Calculated properties

A neutral B vacancy (site 2 of 2) in ScV3B8 [P6/mmm] (48-atom cell) was studied in r2SCAN+D3(BJ)-ATM, where its electronic density of states near the Fermi level (within about 0.4 eV) equals 0.280 states/eV per atom. A neutral Si-on-Ni antisite (next to 8 Ni and 4 Si) in Ni5Ga2Si [I4/mmm] (32-atom cell) was studied in r²SCAN (remark: doubtful: the average over energy may be far from the value at the Fermi level itself, and can even change the other way), where its electronic density of states near the Fermi level (within about 0.4 eV) equals 0.513 states/eV per atom. Ti2VSi6 [C222, orthorhombic] was studied in r2SCAN+D3(BJ), where its electronic density of states near the Fermi level (within about 0.4 eV) equals 0.345 states/eV per atom. Neutral carbon in an interstitial position in Ba2MgPd4Sb3 [P-4m2, tetragonal] (supercell of 30 atoms) was studied in PBEsol, where its electronic density of states near the Fermi level (within about 0.4 eV) equals 0.398 states/eV per atom.